| formula | case | theory | remark | initial-state Y 3d binding-energy shift from the perfect crystal (one atom 2.6 Å from the defect's centre) [eV] | initial-state Y 3d binding-energy shift from the perfect crystal (one atom 2.7 Å from the defect's centre, the lower in value of 2 sorts there) [eV] | initial-state Y 3d binding-energy shift from the perfect crystal (one atom 2.7 Å from the defect's centre, the higher in value of 2 sorts there) [eV] | initial-state Y 3d binding-energy shift from the perfect crystal (one atom 4.1 Å from the defect's centre) [eV] | initial-state Y 3d binding-energy shift from the perfect crystal (one atom 4.4 Å from the defect's centre) [eV] |
|---|---|---|---|---|---|---|---|---|
| bixbyite yttrium(III) oxide | F$_\text{O}$-Si$_\text{Y}$ associate, charge state +2, at the Y site coordinated by 6 O at 2.25–2.33 Å | r2SCAN | such values missed their lab check, which had only other elements | 0.80 | 0.86 | 1.01 | 0.83 | 0.83 |